Formula & Symmetry & System & Method & Remark & Result \\
\hline
AlRuMo6 & Pm-3 & - & r2SCAN & doubtful & e-ph coupling constant 2.623; electronic mean free path ℓ at 300 K 0.758 nm \\
Pb2RbCsSTe2 & Cm & - & HSE06 & doubtful: it includes the strain energy of another functional's geometry & alloy formation enthalpy from the C2/m parent compounds Cs2Pb2STe2 and Rb2Pb2STe2 1.228 meV/atom \\
AgNiY2 & Amm2 & - & r2SCAN & - & volume per atom 22.4 Å³ per atom \\
InIr2Y2 & Immm & biaxially strained by +3% in the (100) plane & r2SCAN & - & volume per atom 22.1 Å³ per atom \\
Zn2Mg3Ag & Amm2 & - & r²SCAN+D4 & - & density of electronic states g(E) within roughly 0.2 eV on either side of the Fermi level 0.231 states/eV per atom \\
chalcopyrite ZnSnAs2 & I-42d & +0.5% biaxial strain in the (001) plane & PET-MAD-S 1.6 (machine-learned potential) & - & energy difference ΔE with respect to the unstrained lattice 0.332 meV/atom; half-trace of the in-plane stress tensor (compression negative) 0.415 GPa \\
CsLiI2 & P4/nmm & +1.5% uniaxial strain along [001] & HSE06 & - & computed electronic band gap 4.61 eV \\
fluorite-type PtSn2 & Fm-3m & +1.2% biaxial strain in the (110) plane & WC & - & computed electronic band gap 0.00 eV \\